Simulation summary

Formula	Space group	System	Method	Remark	Result
FeCo3Si2	C2/m	C2/m order with 41% unlike pairs	r²SCAN	-	N(E) within ~0.4 eV of EF 0.609 states/eV per atom; degree of spin polarisation around EF -37.90 %; maximum spin magnetic moment on a single atom 2.011 μB
Ge1 In2 S2 Te2	Pmm2	at 0.5 GPa	GAM	-	N(E) within ~0.4 eV of EF 0.290 states/eV per atom
TiAu6Al6	Immm	-	r²SCAN	-	N(E) within ~0.4 eV of EF 0.359 states/eV per atom
Al1 Fe1 Mn2 Nb2	Cmcm	-	GGA-PBEsol	-	N(E) within ~0.4 eV of EF 0.988 states/eV per atom; degree of spin polarisation around EF 33.88 %; maximum spin magnetic moment on a single atom 1.525 μB
HfZr5C3N3	Cm	-2.4% biaxial strain in the (001) plane	LAK	-	N(E) within ~0.4 eV of EF 0.262 states/eV per atom
Cu4 Nb3 Ni8 Ta1	Fmm2	-	r²SCAN	-	N(E) within ~0.4 eV of EF 0.581 states/eV per atom
LaScNb2Si2	Ima2	on the lattice of LuScNb2Si2	GGA-PBEsol	-	N(E) within ~0.4 eV of EF 0.737 states/eV per atom
Ti2ZrTaW4Si4	Amm2	on the lattice of Hf2ZrTaW4Si4	r2SCAN+SOC	-	N(E) within ~0.4 eV of EF 0.664 states/eV per atom
Al9 Mo4 Ni1 Ru2	P4mm	on the lattice of Ti4Ru2NiAl9	HSE12s	-	N(E) within ~0.4 eV of EF 0.545 states/eV per atom
Sn3MoSe2Te6	P3m1	-	DFT-LDA	-	N(E) within ~0.4 eV of EF 0.532 states/eV per atom
Co2 Cr2 Nb3 V1	Fmm2	-	r2SCAN+rVV10	-	N(E) within ~0.4 eV of EF 0.956 states/eV per atom
ZrNb6C2N5	Imm2	-	TM	-	N(E) within ~0.4 eV of EF 0.425 states/eV per atom
Y5Ti3N8	R-3m	+0.8% uniaxial strain along [1-100]	DFT-LDA	-	N(E) within ~0.4 eV of EF 0.282 states/eV per atom
ScAu4As2	P42/mnm	-	GGA-PBEsol	-	N(E) within ~0.4 eV of EF 0.387 states/eV per atom
Fe1 Ta2 W1	P4/mmm	spins alternating (001) planes	r²SCAN	-	N(E) within ~0.4 eV of EF 0.679 states/eV per atom; maximum spin magnetic moment on a single atom 1.565 μB
Al6 Nb1 Ti1	Cmme	-	r2SCAN-L	-	N(E) within ~0.4 eV of EF 0.309 states/eV per atom
B4 U1 W1	Cmmm	+3% biaxial strain in the (001) plane	AM05+SOC	-	N(E) within ~0.4 eV of EF 0.851 states/eV per atom
Co1 Cu16 Ru1	C2/m	-	HSE	-	N(E) within ~0.4 eV of EF 0.267 states/eV per atom; degree of spin polarisation around EF -13.58 %; maximum spin magnetic moment on a single atom 1.948 μB
cadmium tin diphosphide (CdSnP2)	Pmn21	-	r²SCAN	-	N(E) within ~0.4 eV of EF 0.041 states/eV per atom; E − E(I-42d ordering) 62.34 meV per atom
Cr1 Ta11	Cmmm	+1.6% biaxial strain in the (001) plane	SCAN+rVV10	-	N(E) within ~0.4 eV of EF 1.244 states/eV per atom
O2 S1 Sc6 Zr3	C2/m	+6.75% shear strain between [001] and [010]	HSE	-	N(E) within ~0.4 eV of EF 0.608 states/eV per atom; energy relative to the unstrained structure 13.68 meV per atom; tangential stress 3.437 GPa
BaCa3Rh6Cu2	R3m	-3.6% uniaxial strain along [0001]	optB88-vdW	-	N(E) within ~0.4 eV of EF 0.917 states/eV per atom
Ga3 In8	C2/m	-	r²SCAN	doubtful: the k-mesh, or the interpolation on it, may be too coarse	N(E) within ~0.4 eV of EF 0.388 states/eV per atom
Au1 Pd2 Tl1	P42/mmc	at 6 GPa	WC	-	N(E) within ~0.4 eV of EF 0.362 states/eV per atom